Calculated properties

## K₂Ca(SO₄)₂ in R-3m, #166
DFT-r2SCAN results
crystallographic density Dx: 3.01 g cm⁻³
cohesive energy Ec: 4.70 eV atom⁻¹

## NaLuHg₂O₄ in C2/c, #15
DFT-r2SCAN results
crystallographic density Dx: 8.72 g cm⁻³
ΔE vs. competing phases: -33 meV per atom
cohesive energy Ec: 3.98 eV atom⁻¹

## magnesium indium selenide in I-4, #82
r2SCAN+rVV10 results
crystallographic density Dx: 4.80 g cm⁻³
ΔE vs. competing phases: 11 meV per atom
cohesive energy Ec: 3.47 eV atom⁻¹

## molybdomenite (lead selenite)
r2SCAN+rVV10 results
crystallographic density Dx: 7.14 g cm⁻³
ΔE vs. competing phases: -63 meV per atom
cohesive energy Ec: 4.03 eV atom⁻¹
measured: density = 7 g/cm³ (monoclinic, 298 K)

## RhBe3Zn2 in R-3m
DFT-r2SCAN results
crystallographic density Dx: 6.51 g cm⁻³
ΔE vs. competing phases: 100 meV per atom
cohesive energy Ec: 3.56 eV atom⁻¹
D(EF): 0.21 per eV per atom

## Li₂SiS₃ in Imm2, #44
DFT-r2SCAN results
crystallographic density Dx: 1.99 g cm⁻³
ΔE vs. competing phases: 29 meV per atom
cohesive energy Ec: 3.96 eV atom⁻¹
measured: Li2SiS3 (equilibrium orthorhombic, Cmc21): density = 1.97 g/cm³ (calculated from lattice parameters)

## KNaAl₂O(BO₃)₂ in C2, #5
DFT-r2SCAN results
crystallographic density Dx: 2.43 g cm⁻³
ΔE vs. competing phases: 26 meV per atom
cohesive energy Ec: 5.96 eV atom⁻¹

## CaC₆ in Cmcm, #63
DFT-r2SCAN results
crystallographic density Dx: 2.32 g cm⁻³
ΔE vs. competing phases: 126 meV per atom
cohesive energy Ec: 6.80 eV atom⁻¹
D(EF): 0.08 per eV per atom

## Rb₂NbVO₆ in P2₁/m, #11
DFT-r2SCAN results
crystallographic density Dx: 4.01 g cm⁻³
ΔE vs. competing phases: 10 meV per atom
cohesive energy Ec: 5.59 eV atom⁻¹

## trititanium pentoxide in C2/m, #12
DFT-r2SCAN results
crystallographic density Dx: 4.29 g cm⁻³
D(EF): 0.39 per eV per atom
measured: density = 4.11 g/cm³ (high-temperature monoclinic (anosovite-like), 298 K, X-ray density, metastable at room temperature)

## CdIn₂I₄ in I-42m, #121
r2SCAN+rVV10 results
crystallographic density Dx: 5.37 g cm⁻³
ΔE vs. competing phases: 37 meV per atom
cohesive energy Ec: 2.34 eV atom⁻¹

## NaNbTe2 in P-6m2
r2SCAN+rVV10 results
crystallographic density Dx: 6.10 g cm⁻³
cohesive energy Ec: 3.98 eV atom⁻¹

## SrLaOs₂N₄ in I4/mmm, #139
DFT-PBEsol results
crystallographic density Dx: 9.83 g cm⁻³
D(EF): 0.29 per eV per atom

## ScPtBi in F-43m
DFT-r2SCAN results
crystallographic density Dx: 10.92 g cm⁻³
ΔE vs. competing phases: -169 meV per atom
cohesive energy Ec: 5.06 eV atom⁻¹
D(EF): 0.01 per eV per atom

## WCrCo₂B₂ in Pmn2₁, #31
DFT-r2SCAN results
crystallographic density Dx: 10.76 g cm⁻³
ΔE vs. competing phases: 44 meV per atom
cohesive energy Ec: 5.83 eV atom⁻¹
D(EF): 0.53 per eV per atom

## Cs₂NaSbF₆ in Fm-3m, #225
DFT-r2SCAN results
crystallographic density Dx: 4.66 g cm⁻³
cohesive energy Ec: 3.82 eV atom⁻¹